Calculations on the reaction OMe* + MoOCl4 → Cl* + MoOCl3(OMe) on OCH₃-functionalized α-cristobalite SiO₂(101) (4.9 groups nm⁻²) (surface cell area 1.63 nm²) with ωB97M-V//r²SCAN+rVV10 (remark: not checked against measurements) yield a ΔE_r for forming the adsorbed products from the non-interacting reactants of -0.40 eV, a ΔE_rxn (separated reactants → separated products) of 0.07 eV and an E_des of the gaseous product of 0.48 eV.